DFT results

With transition-state theory on rev-vdW-DF2//r²SCAN+rVV10, we obtain for (cyclopentadienyl)tris(dimethylamido)hafnium adsorbed on a full inhibitor layer of (dimethylamino)trimethylsilane (bound by SiMe3(NMe2) + H* → SiC3H9* + C2H7N; 2.8 per nm²), less one molecule per cell, on amorphous SiO2 with 4.1 OH per nm² (1.45 nm² cell, gas at 10 Pa) (remark: not checked against measurements; one patch of a glass that a learned potential made; the slab has a lower form; with estimated vibrations) a log10 of the equilibrium fractional coverage of the molecular (non-dissociated) precursor state at 250 °C, ignoring its reactions of -9.4. With transition-state theory on rev-vdW-DF2//r²SCAN+rVV10, we obtain for thiophene adsorbed on bare W(110) (1.13 nm² cell, gas at 10 Pa) (remark: this method missed its lab check on desorption) a log10 of the equilibrium fractional coverage of the molecular (non-dissociated) precursor state at 250 °C, ignoring its reactions of 0.0. Calculations on pyridine adsorbed on amorphous Al2O3 film surface with an areal OH density of 7.2/nm² (1.11 nm² cell, gas at 10 Pa) with transition-state theory on ωB97M-V//r²SCAN+rVV10 (remark: not checked against measurements; includes a surface proton's move; one patch of a glass that a learned potential made; the slab has a lower form) yield a log10 of the equilibrium fractional coverage of the molecular (non-dissociated) precursor state at 250 °C, ignoring its reactions of -0.2. With transition-state theory on ωB97M-V//r²SCAN+rVV10, we obtain for tetrakis(dimethylamido)hafnium adsorbed on a full inhibitor layer of HCOOH (bound by HCOOH + NH2* → CHO2* + NH3; 4.3 per nm²), less one molecule per cell, on non-crystalline Si3N4 with 4.3 surface NH2 and 4.3 surface NH per square nanometer (1.16 nm² cell, gas at 10 Pa) (remark: not checked against measurements; one patch of a glass that a learned potential made; the slab has a lower form; with estimated vibrations) a log10 of the equilibrium fractional coverage of the molecular (non-dissociated) precursor state at 250 °C, ignoring its reactions of -7.4.